According to HSE06, a Zr–Lu defect pair (Zr_Hf–Lu_Hf) in monoclinic hafnium oxide has a pairing energy for (Lu_Hf–Zr_Hf)⁺ from Lu_Hf⁺ + Zr_Hf⁰ (positive = bound) of 0.02 eV, a pairing energy for (Lu_Hf–Zr_Hf)⁰ from Lu_Hf⁰ + Zr_Hf⁰ (positive = bound) of 0.00 eV and a pairing energy for (Lu_Hf–Zr_Hf)⁻ from Lu_Hf⁻ + Zr_Hf⁰ (positive = bound) of 0.02 eV.